Simulation summary

When R3m GeTe(11-20) on P63/mmc MoSe2(0001) is calculated with r2SCAN+rVV10 with HSE06 band edges (remark: this method missed its lab check), the valence band step from the substrate to the film is 0.67 eV and the conduction band step from the substrate to the film is -0.12 eV.
When ScF₃ (110) (Pm-3m) grown on SiO₂ (100) (P4₁2₁2) is calculated with r2SCAN+rVV10 with HSE06 band edges, the valence band step from the substrate to the film is -1.69 eV and the conduction band step from the substrate to the film is -0.46 eV.
When ZnSb (100) (Pbca) grown on Ga₂AsP (001) (P-4m2) [zincblende (100)] is calculated with r2SCAN+rVV10 with HSE06 band edges, the valence band step from the substrate to the film is 0.76 eV and the conduction band step from the substrate to the film is -0.43 eV.
We ran r2SCAN+rVV10 with HSE06 band edges on InAs (100) (F-43m) grown on ZnSnSb₂ (100) (I-42d), lattice match 3 (remark: not checked against measurements) and found that its valence band step from the substrate to the film is -0.55 eV and its conduction band step from the substrate to the film is -0.63 eV.
We ran r2SCAN+rVV10 with HSE06 band edges on YCuS₂ (001) (Pnma) grown on Bi₂Te₃ (0001) (R-3m) and found that its valence band step from the substrate to the film is -0.48 eV and its conduction band step from the substrate to the film is 2.08 eV.
We ran r2SCAN+rVV10 with HSE06 band edges on CdSnAs₂ (110) (I-42d) grown on PdP₂O₆ (010) (Pmna) and found that its valence band step from the substrate to the film is 1.82 eV and its conduction band step from the substrate to the film is -1.95 eV.